Relaxed structures from a DFT study of these cases:
- a 2-atom Mg cluster on bare Ge(100), with buckled dimers (p(2×2))
- a single Mg adatom on bare Ge(100), with buckled dimers (p(2×2))
- a 3-atom Mg cluster on bare Ge(100), with buckled dimers (p(2×2))
- a 4-atom Mg cluster on bare Ge(100), with buckled dimers (p(2×2))
- a 5-atom Mg cluster on bare Ge(100), with buckled dimers (p(2×2))
- a 6-atom Mg cluster on bare Ge(100), with buckled dimers (p(2×2))

They can include metastable forms and reference structures, such as a clean host or a free molecule. Learned potentials proposed many of the starting structures, and made any amorphous part.

A slab (Ge56H16Mg4), relaxed in rev-vdW-DF2 with the first 32 atoms held:
76
Lattice="11.3135 0 0 0 11.3135 0 0 0 28.2" pbc="T T F"
H 3.683 0.842 2.007
H 9.322 0.855 2
H 4.815 1.974 2.007
H 10.459 1.992 2
H 0.855 3.665 2
H 6.499 3.683 2.007
H 1.992 4.802 2
H 7.63 4.815 2.007
H 3.665 6.512 2
H 9.34 6.499 2.007
H 4.802 7.648 2
H 10.472 7.63 2.007
H 0.842 9.34 2.007
H 6.512 9.322 2
H 1.974 10.472 2.007
H 7.648 10.459 2
Ge 2.828 0 2.938
Ge 8.485 0 2.938
Ge 0 2.828 2.938
Ge 5.657 2.828 2.938
Ge 2.828 5.657 2.938
Ge 8.485 5.657 2.938
Ge 0 8.485 2.938
Ge 5.657 8.485 2.938
Ge 1.414 1.414 4.352
Ge 7.071 1.414 4.352
Ge 4.243 4.242 4.352
Ge 9.899 4.242 4.352
Ge 1.414 7.071 4.352
Ge 7.071 7.071 4.352
Ge 4.243 9.899 4.352
Ge 9.899 9.899 4.352
Ge 11.292 0.003 5.798
Ge 2.831 2.839 5.792
Ge 8.486 2.807 5.794
Ge 0.026 5.643 5.785
Ge 5.637 5.665 5.8
Ge 2.833 8.46 5.796
Ge 8.464 8.526 5.795
Ge 5.696 11.295 5.798
Ge 9.915 7.089 7.149
Ge 4.282 1.425 7.185
Ge 7.04 4.212 7.19
Ge 1.4 9.881 7.196
Ge 9.848 1.363 7.287
Ge 1.421 4.233 7.28
Ge 4.255 7.098 7.301
Ge 7.086 9.923 7.334
Ge 8.455 5.697 8.501
Ge 11.253 8.504 8.648
Ge 2.857 11.3 8.559
Ge 5.671 2.814 8.686
Ge 11.296 2.784 8.695
Ge 2.84 5.646 8.777
Ge 5.662 8.506 8.782
Ge 8.447 0.044 8.89
Ge 9.818 4.318 10.007
Ge 1.488 1.322 10.091
Ge 7.122 6.994 10.087
Ge 4.268 4.152 10.245
Ge 1.29 7.061 10.204
Ge 4.364 10.121 10.191
Ge 6.927 1.442 10.343
Ge 9.914 9.842 10.274
Ge 2.224 9.206 10.997
Mg 1.335 4.143 11.195
Ge 7.935 3.491 11.451
Ge 6.015 5.328 11.605
Ge 8.832 8.025 11.62
Ge 0.45 10.879 11.628
Ge 3.31 2.258 11.701
Ge 10.691 6.103 11.65
Ge 5.234 0.433 11.937
Mg 10.153 3.676 12.997
Mg 1.028 1.746 13.082
Mg 8.011 5.997 13.19

A slab (Ge56H16Mg4), relaxed in PBEsol with the first 32 atoms held:
76
Lattice="11.3135 0 0 0 11.3135 0 0 0 28.2" pbc="T T F"
H 3.683 0.842 2.007
H 9.322 0.855 2
H 4.815 1.974 2.007
H 10.459 1.992 2
H 0.855 3.665 2
H 6.499 3.683 2.007
H 1.992 4.802 2
H 7.63 4.815 2.007
H 3.665 6.512 2
H 9.34 6.499 2.007
H 4.802 7.648 2
H 10.472 7.63 2.007
H 0.842 9.34 2.007
H 6.512 9.322 2
H 1.974 10.472 2.007
H 7.648 10.459 2
Ge 2.828 0 2.938
Ge 8.485 0 2.938
Ge 0 2.828 2.938
Ge 5.657 2.828 2.938
Ge 2.828 5.657 2.938
Ge 8.485 5.657 2.938
Ge 0 8.485 2.938
Ge 5.657 8.485 2.938
Ge 1.414 1.414 4.352
Ge 7.071 1.414 4.352
Ge 4.243 4.242 4.352
Ge 9.899 4.242 4.352
Ge 1.414 7.071 4.352
Ge 7.071 7.071 4.352
Ge 4.243 9.899 4.352
Ge 9.899 9.899 4.352
Ge 0.001 0.013 5.76
Ge 5.655 -0.001 5.756
Ge 8.487 2.845 5.763
Ge 2.79 2.857 5.772
Ge 0.036 5.618 5.776
Ge 5.655 5.643 5.772
Ge 2.827 8.474 5.769
Ge 8.485 8.488 5.756
Ge 4.242 1.436 7.11
Ge 9.893 7.038 7.109
Ge 10.022 1.548 7.191
Ge 7.071 4.234 7.18
Ge 4.129 6.953 7.21
Ge 1.412 9.912 7.153
Ge 7.07 9.902 7.199
Ge 1.411 4.233 7.31
Ge 2.798 0.076 8.514
Ge 5.605 2.834 8.543
Ge 8.498 5.67 8.545
Ge 11.298 8.455 8.499
Ge 8.569 0.154 8.553
Ge 5.568 8.362 8.59
Ge 2.842 5.556 8.837
Ge 0.005 2.891 8.859
Ge 7.072 1.55 10.026
Ge 9.984 9.915 9.962
Ge 4.208 9.985 9.987
Ge 1.143 6.93 10.116
Ge 7 6.875 10.07
Mg 7.1 9.904 10.124
Ge 1.651 1.494 10.173
Ge 4.364 4.098 10.24
Ge 9.812 4.425 10.194
Ge 2.088 9.066 10.8
Ge 0.534 10.914 11.358
Ge 5.343 0.344 11.546
Ge 7.891 3.488 11.47
Ge 8.775 8.141 11.463
Ge 6.029 5.265 11.749
Ge 3.414 2.319 11.804
Ge 10.686 6.214 11.779
Mg 8.285 1.405 12.902
Mg 7.055 9.983 12.987
Mg 9.948 10.175 12.957

A slab (Ge56H16Mg4), relaxed in rev-vdW-DF2 with the first 32 atoms held:
76
Lattice="11.3135 0 0 0 11.3135 0 0 0 28.2" pbc="T T F"
H 3.683 0.842 2.007
H 9.322 0.855 2
H 4.815 1.974 2.007
H 10.459 1.992 2
H 0.855 3.665 2
H 6.499 3.683 2.007
H 1.992 4.802 2
H 7.63 4.815 2.007
H 3.665 6.512 2
H 9.34 6.499 2.007
H 4.802 7.648 2
H 10.472 7.63 2.007
H 0.842 9.34 2.007
H 6.512 9.322 2
H 1.974 10.472 2.007
H 7.648 10.459 2
Ge 2.828 0 2.938
Ge 8.485 0 2.938
Ge 0 2.828 2.938
Ge 5.657 2.828 2.938
Ge 2.828 5.657 2.938
Ge 8.485 5.657 2.938
Ge 0 8.485 2.938
Ge 5.657 8.485 2.938
Ge 1.414 1.414 4.352
Ge 7.071 1.414 4.352
Ge 4.243 4.242 4.352
Ge 9.899 4.242 4.352
Ge 1.414 7.071 4.352
Ge 7.071 7.071 4.352
Ge 4.243 9.899 4.352
Ge 9.899 9.899 4.352
Ge 0 0.011 5.791
Ge 5.658 -0.001 5.787
Ge 8.485 2.847 5.794
Ge 2.792 2.857 5.8
Ge 0.035 5.62 5.805
Ge 5.658 5.64 5.8
Ge 2.825 8.478 5.796
Ge 8.488 8.489 5.789
Ge 4.246 1.44 7.165
Ge 10.015 1.544 7.248
Ge 7.071 4.235 7.243
Ge 9.892 7.034 7.173
Ge 1.41 9.91 7.214
Ge 4.132 6.957 7.258
Ge 7.077 9.909 7.261
Ge 1.41 4.233 7.362
Ge 2.794 0.086 8.591
Ge 5.606 2.834 8.635
Ge 8.498 5.669 8.642
Ge 11.299 8.453 8.595
Ge 8.57 0.153 8.655
Ge 5.577 8.369 8.658
Ge -0.001 2.891 8.937
Ge 2.85 5.555 8.909
Ge 9.991 9.914 10.091
Ge 4.204 9.982 10.078
Ge 7.068 1.55 10.157
Ge 1.146 6.905 10.233
Ge 6.997 6.889 10.186
Ge 1.652 1.51 10.281
Ge 9.81 4.417 10.316
Mg 7.09 9.898 10.258
Ge 4.373 4.123 10.351
Ge 2.104 9.046 10.956
Ge 0.542 10.928 11.513
Ge 7.888 3.481 11.629
Ge 8.768 8.164 11.634
Ge 5.327 0.335 11.684
Ge 3.388 2.365 11.95
Ge 6.004 5.311 11.914
Ge 10.712 6.179 11.946
Mg 8.352 1.473 13.178
Mg 7.056 10.029 13.156
Mg 9.969 10.215 13.157

A slab (Ge56H16Mg5), relaxed in r2SCAN+rVV10 with the first 32 atoms held:
77
Lattice="11.3135 0 0 0 11.3135 0 0 0 28.2" pbc="T T F"
H 3.683 0.842 2.007
H 9.322 0.855 2
H 4.815 1.974 2.007
H 10.459 1.992 2
H 0.855 3.665 2
H 6.499 3.683 2.007
H 1.992 4.802 2
H 7.63 4.815 2.007
H 3.665 6.512 2
H 9.34 6.499 2.007
H 4.802 7.648 2
H 10.472 7.63 2.007
H 0.842 9.34 2.007
H 6.512 9.322 2
H 1.974 10.472 2.007
H 7.648 10.459 2
Ge 2.828 0 2.938
Ge 8.485 0 2.938
Ge 0 2.828 2.938
Ge 5.657 2.828 2.938
Ge 2.828 5.657 2.938
Ge 8.485 5.657 2.938
Ge 0 8.485 2.938
Ge 5.657 8.485 2.938
Ge 1.414 1.414 4.352
Ge 7.071 1.414 4.352
Ge 4.243 4.242 4.352
Ge 9.899 4.242 4.352
Ge 1.414 7.071 4.352
Ge 7.071 7.071 4.352
Ge 4.243 9.899 4.352
Ge 9.899 9.899 4.352
Ge 8.48 8.491 5.746
Ge 5.658 11.312 5.746
Ge 11.299 0.013 5.768
Ge 8.503 2.81 5.768
Ge 2.79 2.867 5.768
Ge 0.035 5.623 5.768
Ge 5.642 5.67 5.769
Ge 2.846 8.466 5.769
Ge 4.228 1.432 7.084
Ge 7.073 4.24 7.115
Ge 9.914 7.062 7.083
Ge 1.415 9.897 7.116
Ge 7.07 9.902 7.182
Ge 9.957 1.467 7.255
Ge 1.411 4.243 7.311
Ge 4.192 7.016 7.255
Ge 2.766 0.09 8.46
Ge 5.575 2.886 8.468
Ge 8.579 5.592 8.457
Ge 0.055 8.405 8.471
Ge 8.496 0.014 8.625
Ge 5.649 8.476 8.623
Ge 0.013 2.839 8.833
Ge 2.813 5.641 8.827
Ge 7.038 1.584 9.916
Ge 7.125 6.917 9.889
Ge 4.088 9.946 9.891
Ge 10.063 9.867 9.92
Ge 4.24 4.07 10.149
Ge 1.24 7.069 10.149
Ge 1.587 1.409 10.152
Ge 9.896 4.412 10.151
Mg 7.125 9.949 10.998
Ge 5.13 0.521 11.268
Ge 9.009 7.955 11.272
Ge 7.996 3.391 11.418
Ge 6.142 5.127 11.366
Ge 2.3 8.967 11.379
Ge 0.564 10.823 11.416
Ge 3.268 2.385 11.774
Ge 10.876 6.09 11.773
Mg 6.61 7.31 12.74
Mg 7.574 1.188 12.761
Mg 4.479 9.472 12.752
Mg 9.68 10.39 12.757

A slab (Ge56H16Mg5), relaxed in r2SCAN+rVV10 with the first 32 atoms held:
77
Lattice="11.3135 0 0 0 11.3135 0 0 0 28.2" pbc="T T F"
H 3.683 0.842 2.007
H 9.322 0.855 2
H 4.815 1.974 2.007
H 10.459 1.992 2
H 0.855 3.665 2
H 6.499 3.683 2.007
H 1.992 4.802 2
H 7.63 4.815 2.007
H 3.665 6.512 2
H 9.34 6.499 2.007
H 4.802 7.648 2
H 10.472 7.63 2.007
H 0.842 9.34 2.007
H 6.512 9.322 2
H 1.974 10.472 2.007
H 7.648 10.459 2
Ge 2.828 0 2.938
Ge 8.485 0 2.938
Ge 0 2.828 2.938
Ge 5.657 2.828 2.938
Ge 2.828 5.657 2.938
Ge 8.485 5.657 2.938
Ge 0 8.485 2.938
Ge 5.657 8.485 2.938
Ge 1.414 1.414 4.352
Ge 7.071 1.414 4.352
Ge 4.243 4.242 4.352
Ge 9.899 4.242 4.352
Ge 1.414 7.071 4.352
Ge 7.071 7.071 4.352
Ge 4.243 9.899 4.352
Ge 9.899 9.899 4.352
Ge 11.306 5.643 5.745
Ge 2.846 8.489 5.745
Ge 11.293 0.032 5.766
Ge 2.82 2.815 5.754
Ge 8.514 2.817 5.769
Ge 5.674 5.661 5.755
Ge 8.449 8.51 5.766
Ge 5.665 11.288 5.769
Ge 4.24 1.398 7.137
Ge 7.091 4.242 7.138
Ge 9.865 7.051 7.099
Ge 1.438 9.93 7.099
Ge 1.367 4.192 7.177
Ge 4.296 7.114 7.179
Ge 9.862 1.389 7.269
Ge 7.093 9.94 7.269
Ge 11.277 8.522 8.378
Ge 5.722 2.764 8.477
Ge 2.848 5.635 8.496
Ge 8.514 5.646 8.555
Ge 2.839 11.287 8.555
Ge 11.28 2.828 8.73
Ge 5.658 8.519 8.731
Ge 8.435 0.051 8.783
Ge 1.349 7.136 9.835
Ge 4.327 4.158 9.896
Ge 9.982 9.817 9.959
Ge 1.502 1.344 10.109
Ge 7.143 6.984 10.109
Ge 6.963 1.529 10.173
Ge 9.723 4.23 10.17
Ge 4.254 10.074 10.17
Mg 1.478 4.271 10.924
Mg 4.214 7.005 10.919
Ge 10.833 6.248 11.36
Ge 8.926 8.083 11.44
Ge 2.237 8.966 11.362
Ge 0.402 10.874 11.439
Ge 3.408 2.325 11.477
Ge 6.161 5.076 11.473
Ge 5.265 0.469 11.725
Ge 8.018 3.223 11.731
Mg 3.918 4.571 12.815
Mg 1.778 6.707 12.798
Mg 10.903 8.899 12.929

A slab (Ge56H16Mg5), relaxed in r2SCAN+rVV10 with the first 32 atoms held:
77
Lattice="11.3135 0 0 0 11.3135 0 0 0 28.2" pbc="T T F"
H 3.683 0.842 2.007
H 9.322 0.855 2
H 4.815 1.974 2.007
H 10.459 1.992 2
H 0.855 3.665 2
H 6.499 3.683 2.007
H 1.992 4.802 2
H 7.63 4.815 2.007
H 3.665 6.512 2
H 9.34 6.499 2.007
H 4.802 7.648 2
H 10.472 7.63 2.007
H 0.842 9.34 2.007
H 6.512 9.322 2
H 1.974 10.472 2.007
H 7.648 10.459 2
Ge 2.828 0 2.938
Ge 8.485 0 2.938
Ge 0 2.828 2.938
Ge 5.657 2.828 2.938
Ge 2.828 5.657 2.938
Ge 8.485 5.657 2.938
Ge 0 8.485 2.938
Ge 5.657 8.485 2.938
Ge 1.414 1.414 4.352
Ge 7.071 1.414 4.352
Ge 4.243 4.242 4.352
Ge 9.899 4.242 4.352
Ge 1.414 7.071 4.352
Ge 7.071 7.071 4.352
Ge 4.243 9.899 4.352
Ge 9.899 9.899 4.352
Ge 5.657 0.007 5.754
Ge 11.295 0.006 5.754
Ge 8.503 2.803 5.754
Ge 2.804 2.868 5.775
Ge 0.037 5.633 5.764
Ge 5.653 5.655 5.76
Ge 2.839 8.464 5.752
Ge 8.466 8.504 5.756
Ge 4.256 1.448 7.118
Ge 7.063 4.201 7.119
Ge 9.912 7.074 7.088
Ge 1.424 9.902 7.106
Ge 9.924 1.433 7.226
Ge 4.196 7.018 7.21
Ge 7.047 9.903 7.211
Ge 1.426 4.273 7.293
Ge 2.783 0.081 8.449
Ge 8.501 5.647 8.441
Ge 11.29 8.502 8.486
Ge 5.626 2.857 8.552
Ge 5.591 8.452 8.626
Ge 8.472 0.022 8.663
Ge 0.032 2.806 8.703
Ge 2.889 5.645 8.795
Ge 9.723 4.147 10.011
Ge 7.085 6.908 9.974
Ge 4.013 9.945 9.969
Ge 1.529 1.397 10.06
Ge 6.995 1.51 10.094
Ge 1.436 7.252 10.077
Ge 10.003 9.883 10.053
Ge 4.318 4.128 10.196
Mg 7.007 9.846 10.664
Ge 10.642 6.264 10.788
Ge 4.923 0.611 11.383
Ge 8.974 7.991 11.459
Ge 0.416 11.002 11.477
Ge 8.051 3.215 11.626
Ge 6.186 5.133 11.571
Ge 2.183 9.106 11.59
Ge 3.152 2.454 11.654
Mg 9.578 0.912 12.415
Mg 4.536 9.424 12.727
Mg 6.72 7.424 12.827
Mg 6.902 0.178 13.145

A slab (Ge56H16Mg5), relaxed in r2SCAN+rVV10 with the first 32 atoms held:
77
Lattice="11.3135 0 0 0 11.3135 0 0 0 28.2" pbc="T T F"
H 3.683 0.842 2.007
H 9.322 0.855 2
H 4.815 1.974 2.007
H 10.459 1.992 2
H 0.855 3.665 2
H 6.499 3.683 2.007
H 1.992 4.802 2
H 7.63 4.815 2.007
H 3.665 6.512 2
H 9.34 6.499 2.007
H 4.802 7.648 2
H 10.472 7.63 2.007
H 0.842 9.34 2.007
H 6.512 9.322 2
H 1.974 10.472 2.007
H 7.648 10.459 2
Ge 2.828 0 2.938
Ge 8.485 0 2.938
Ge 0 2.828 2.938
Ge 5.657 2.828 2.938
Ge 2.828 5.657 2.938
Ge 8.485 5.657 2.938
Ge 0 8.485 2.938
Ge 5.657 8.485 2.938
Ge 1.414 1.414 4.352
Ge 7.071 1.414 4.352
Ge 4.243 4.242 4.352
Ge 9.899 4.242 4.352
Ge 1.414 7.071 4.352
Ge 7.071 7.071 4.352
Ge 4.243 9.899 4.352
Ge 9.899 9.899 4.352
Ge 8.486 2.832 5.749
Ge 0.007 11.31 5.748
Ge 2.832 2.839 5.757
Ge 0.007 5.663 5.758
Ge 5.62 5.687 5.772
Ge 2.862 8.445 5.772
Ge 8.475 8.482 5.758
Ge 5.651 11.307 5.758
Ge 4.234 1.414 7.143
Ge 7.056 4.252 7.102
Ge 9.896 7.064 7.143
Ge 1.426 9.881 7.101
Ge 9.93 1.442 7.175
Ge 1.536 4.367 7.193
Ge 6.97 9.8 7.192
Ge 4.217 7.042 7.314
Ge 5.63 2.88 8.49
Ge 8.434 5.664 8.497
Ge 0.051 8.458 8.491
Ge 8.414 11.242 8.527
Ge 2.836 11.262 8.496
Ge 0.137 2.964 8.585
Ge 5.612 8.44 8.787
Ge 2.837 5.664 8.892
Ge 6.967 1.441 9.924
Ge 9.926 9.794 9.926
Ge 1.602 1.431 9.996
Ge 9.919 4.43 9.995
Mg 9.934 1.447 10.122
Ge 7.077 6.897 10.114
Ge 4.07 9.904 10.112
Ge 4.446 4.172 10.208
Ge 1.345 7.274 10.207
Ge 5.288 0.354 11.391
Ge 8.134 3.135 11.428
Ge 8.84 8.115 11.393
Ge 0.306 10.962 11.431
Ge 3.512 2.262 11.554
Ge 10.749 6.34 11.555
Ge 6.204 5.149 11.752
Ge 2.322 9.032 11.75
Mg 7.332 10.16 12.273
Mg 1.299 1.99 12.867
Mg 10.477 4.126 12.865
Mg 9.709 1.223 12.991

A slab (Ge56H16Mg5), relaxed in PBEsol with the first 32 atoms held:
77
Lattice="11.3135 0 0 0 11.3135 0 0 0 28.2" pbc="T T F"
H 3.683 0.842 2.007
H 9.322 0.855 2
H 4.815 1.974 2.007
H 10.459 1.992 2
H 0.855 3.665 2
H 6.499 3.683 2.007
H 1.992 4.802 2
H 7.63 4.815 2.007
H 3.665 6.512 2
H 9.34 6.499 2.007
H 4.802 7.648 2
H 10.472 7.63 2.007
H 0.842 9.34 2.007
H 6.512 9.322 2
H 1.974 10.472 2.007
H 7.648 10.459 2
Ge 2.828 0 2.938
Ge 8.485 0 2.938
Ge 0 2.828 2.938
Ge 5.657 2.828 2.938
Ge 2.828 5.657 2.938
Ge 8.485 5.657 2.938
Ge 0 8.485 2.938
Ge 5.657 8.485 2.938
Ge 1.414 1.414 4.352
Ge 7.071 1.414 4.352
Ge 4.243 4.242 4.352
Ge 9.899 4.242 4.352
Ge 1.414 7.071 4.352
Ge 7.071 7.071 4.352
Ge 4.243 9.899 4.352
Ge 9.899 9.899 4.352
Ge 11.293 0.032 5.771
Ge 2.82 2.813 5.76
Ge 8.516 2.817 5.774
Ge 11.305 5.643 5.75
Ge 5.675 5.661 5.76
Ge 2.846 8.489 5.75
Ge 8.449 8.508 5.772
Ge 5.664 11.286 5.774
Ge 9.862 7.047 7.114
Ge 1.443 9.936 7.113
Ge 4.236 1.393 7.15
Ge 1.359 4.184 7.186
Ge 7.096 4.247 7.15
Ge 4.302 7.121 7.186
Ge 9.859 1.385 7.277
Ge 7.096 9.941 7.277
Ge 11.274 8.527 8.389
Ge 5.727 2.759 8.484
Ge 2.849 5.634 8.493
Ge 8.514 5.646 8.589
Ge 2.84 11.285 8.589
Ge 11.272 2.823 8.749
Ge 5.66 8.524 8.748
Ge 8.431 0.051 8.799
Ge 1.349 7.133 9.845
Ge 4.325 4.155 9.901
Ge 9.979 9.816 9.982
Ge 1.493 1.345 10.142
Ge 7.135 6.988 10.14
Ge 6.955 1.525 10.194
Ge 9.721 4.218 10.205
Ge 4.263 10.072 10.205
Mg 1.488 4.282 10.896
Mg 4.196 6.995 10.896
Ge 10.833 6.243 11.375
Ge 2.237 8.962 11.38
Ge 3.417 2.331 11.489
Ge 6.148 5.065 11.489
Ge 8.941 8.077 11.463
Ge 0.403 10.854 11.466
Ge 5.257 0.485 11.754
Ge 7.993 3.225 11.753
Mg 3.908 4.573 12.849
Mg 1.782 6.697 12.821
Mg 10.928 8.862 12.988

A slab (Ge56H16Mg5), relaxed in rev-vdW-DF2 with the first 32 atoms held:
77
Lattice="11.3135 0 0 0 11.3135 0 0 0 28.2" pbc="T T F"
H 3.683 0.842 2.007
H 9.322 0.855 2
H 4.815 1.974 2.007
H 10.459 1.992 2
H 0.855 3.665 2
H 6.499 3.683 2.007
H 1.992 4.802 2
H 7.63 4.815 2.007
H 3.665 6.512 2
H 9.34 6.499 2.007
H 4.802 7.648 2
H 10.472 7.63 2.007
H 0.842 9.34 2.007
H 6.512 9.322 2
H 1.974 10.472 2.007
H 7.648 10.459 2
Ge 2.828 0 2.938
Ge 8.485 0 2.938
Ge 0 2.828 2.938
Ge 5.657 2.828 2.938
Ge 2.828 5.657 2.938
Ge 8.485 5.657 2.938
Ge 0 8.485 2.938
Ge 5.657 8.485 2.938
Ge 1.414 1.414 4.352
Ge 7.071 1.414 4.352
Ge 4.243 4.242 4.352
Ge 9.899 4.242 4.352
Ge 1.414 7.071 4.352
Ge 7.071 7.071 4.352
Ge 4.243 9.899 4.352
Ge 9.899 9.899 4.352
Ge 11.296 0.029 5.801
Ge 2.821 2.815 5.79
Ge 8.513 2.82 5.804
Ge 11.307 5.643 5.781
Ge 5.673 5.661 5.79
Ge 2.844 8.489 5.782
Ge 8.453 8.506 5.801
Ge 5.662 11.288 5.804
Ge 4.238 1.397 7.213
Ge 1.368 4.193 7.245
Ge 7.088 4.243 7.213
Ge 9.864 7.044 7.177
Ge 4.295 7.114 7.245
Ge 1.442 9.933 7.179
Ge 9.863 1.387 7.328
Ge 7.097 9.941 7.326
Ge 11.274 8.522 8.491
Ge 5.726 2.757 8.589
Ge 2.851 5.633 8.603
Ge 8.512 5.642 8.677
Ge 2.842 11.285 8.681
Ge 11.279 2.831 8.819
Ge 5.657 8.521 8.817
Ge 8.432 0.053 8.871
Ge 4.326 4.154 10.043
Ge 1.35 7.133 9.982
Ge 9.968 9.824 10.096
Ge 1.489 1.355 10.257
Ge 6.97 1.515 10.315
Ge 9.726 4.205 10.312
Ge 7.126 6.994 10.25
Ge 4.279 10.067 10.314
Mg 1.468 4.274 11.072
Mg 4.214 7.011 11.07
Ge 10.829 6.237 11.537
Ge 2.249 8.96 11.541
Ge 8.911 8.108 11.613
Ge 0.378 10.874 11.61
Ge 3.408 2.337 11.664
Ge 6.151 5.073 11.658
Ge 5.289 0.449 11.911
Ge 8.037 3.192 11.915
Mg 3.894 4.595 13.045
Mg 1.768 6.706 13.02
Mg 10.884 8.907 13.204

A slab (Ge56H16Mg5), relaxed in PBEsol with the first 32 atoms held:
77
Lattice="11.3135 0 0 0 11.3135 0 0 0 28.2" pbc="T T F"
H 3.683 0.842 2.007
H 9.322 0.855 2
H 4.815 1.974 2.007
H 10.459 1.992 2
H 0.855 3.665 2
H 6.499 3.683 2.007
H 1.992 4.802 2
H 7.63 4.815 2.007
H 3.665 6.512 2
H 9.34 6.499 2.007
H 4.802 7.648 2
H 10.472 7.63 2.007
H 0.842 9.34 2.007
H 6.512 9.322 2
H 1.974 10.472 2.007
H 7.648 10.459 2
Ge 2.828 0 2.938
Ge 8.485 0 2.938
Ge 0 2.828 2.938
Ge 5.657 2.828 2.938
Ge 2.828 5.657 2.938
Ge 8.485 5.657 2.938
Ge 0 8.485 2.938
Ge 5.657 8.485 2.938
Ge 1.414 1.414 4.352
Ge 7.071 1.414 4.352
Ge 4.243 4.242 4.352
Ge 9.899 4.242 4.352
Ge 1.414 7.071 4.352
Ge 7.071 7.071 4.352
Ge 4.243 9.899 4.352
Ge 9.899 9.899 4.352
Ge 2.837 2.836 5.762
Ge 8.487 2.83 5.755
Ge 0.004 5.667 5.761
Ge 5.62 5.691 5.777
Ge 2.868 8.443 5.778
Ge 8.476 8.482 5.764
Ge 0.007 11.31 5.754
Ge 5.651 11.308 5.762
Ge 7.051 4.251 7.111
Ge 1.424 9.874 7.11
Ge 4.231 1.407 7.158
Ge 9.931 1.44 7.19
Ge 1.547 4.378 7.19
Ge 9.891 7.061 7.159
Ge 6.963 9.794 7.203
Ge 4.221 7.044 7.329
Ge 5.628 2.88 8.507
Ge 8.426 5.663 8.518
Ge 0.055 8.452 8.509
Ge 8.41 11.239 8.545
Ge 2.837 11.252 8.514
Ge 0.143 2.969 8.581
Ge 5.615 8.44 8.817
Ge 2.84 5.666 8.906
Ge 9.921 9.789 9.949
Ge 6.966 1.439 9.95
Ge 1.615 1.457 10.001
Ge 9.943 4.438 10.003
Mg 9.948 1.459 10.148
Ge 4.068 9.902 10.148
Ge 4.454 4.186 10.228
Ge 7.076 6.894 10.152
Ge 1.366 7.283 10.229
Ge 5.273 0.366 11.428
Ge 8.129 3.155 11.437
Ge 8.855 8.095 11.431
Ge 0.335 10.951 11.425
Ge 3.505 2.276 11.571
Ge 10.771 6.329 11.571
Ge 6.224 5.13 11.78
Ge 2.306 9.053 11.78
Mg 7.444 10.269 12.198
Mg 1.265 1.974 12.862
Mg 10.47 4.086 12.854
Mg 9.664 1.165 13.005

A slab (Ge56H16Mg5), relaxed in rev-vdW-DF2 with the first 32 atoms held:
77
Lattice="11.3135 0 0 0 11.3135 0 0 0 28.2" pbc="T T F"
H 3.683 0.842 2.007
H 9.322 0.855 2
H 4.815 1.974 2.007
H 10.459 1.992 2
H 0.855 3.665 2
H 6.499 3.683 2.007
H 1.992 4.802 2
H 7.63 4.815 2.007
H 3.665 6.512 2
H 9.34 6.499 2.007
H 4.802 7.648 2
H 10.472 7.63 2.007
H 0.842 9.34 2.007
H 6.512 9.322 2
H 1.974 10.472 2.007
H 7.648 10.459 2
Ge 2.828 0 2.938
Ge 8.485 0 2.938
Ge 0 2.828 2.938
Ge 5.657 2.828 2.938
Ge 2.828 5.657 2.938
Ge 8.485 5.657 2.938
Ge 0 8.485 2.938
Ge 5.657 8.485 2.938
Ge 1.414 1.414 4.352
Ge 7.071 1.414 4.352
Ge 4.243 4.242 4.352
Ge 9.899 4.242 4.352
Ge 1.414 7.071 4.352
Ge 7.071 7.071 4.352
Ge 4.243 9.899 4.352
Ge 9.899 9.899 4.352
Ge 2.838 2.832 5.793
Ge 8.488 2.829 5.786
Ge 0.002 5.666 5.792
Ge 5.621 5.686 5.806
Ge 2.862 8.444 5.807
Ge 8.48 8.476 5.792
Ge 0.006 11.311 5.785
Ge 5.648 11.309 5.792
Ge 4.233 1.409 7.223
Ge 9.937 1.446 7.249
Ge 7.058 4.249 7.171
Ge 1.548 4.377 7.246
Ge 9.895 7.06 7.222
Ge 6.962 9.79 7.248
Ge 1.425 9.882 7.172
Ge 4.219 7.042 7.376
Ge 5.628 2.885 8.6
Ge 8.434 5.654 8.61
Ge 0.058 8.454 8.601
Ge 8.412 11.237 8.609
Ge 2.833 11.256 8.612
Ge 0.149 2.972 8.682
Ge 5.614 8.435 8.885
Ge 2.841 5.664 8.987
Ge 6.977 1.431 10.054
Ge 1.613 1.457 10.139
Ge 9.948 4.436 10.138
Ge 9.912 9.796 10.056
Mg 9.94 1.446 10.236
Ge 4.452 4.193 10.346
Ge 7.058 6.879 10.252
Ge 1.37 7.276 10.342
Ge 4.067 9.886 10.253
Ge 5.297 0.341 11.55
Ge 8.141 3.137 11.594
Ge 8.826 8.111 11.552
Ge 0.315 10.96 11.587
Ge 3.515 2.277 11.728
Ge 10.769 6.338 11.724
Ge 6.196 5.155 11.946
Ge 2.335 9.02 11.94
Mg 7.36 10.18 12.5
Mg 9.685 1.189 13.129
Mg 1.299 2.005 13.079
Mg 10.519 4.121 13.077
